According to PBEsol, a silver atom occupying a rhodium lattice site (Ag_Rh) in intermetallic Fe5RhPt2 (I4/mmm) (1-in-4 replacement) has a substitutional energy of 0.95 eV. At the HSE06 level, a copper atom occupying a cobalt lattice site (Cu_Co) in intermetallic YTi2Co2 (I4/mmm) (1-in-10 replacement) shows a substitutional energy of 0.04 eV. According to HSE06, a palladium atom occupying a copper lattice site (Pd_Cu) (next to 6 Ag and 6 Cu) in intermetallic Ag2Cu7 (R-3) (1-in-28 replacement) (remark: doubtful: it includes the strain energy of another functional's geometry) has a substitutional energy of -0.56 eV. According to r2SCAN, In substituting for Ge (4-fold site) in Sr2Pt4AlGe3 (P-4m2) (1 in 12) has a substitutional energy of 0.16 eV.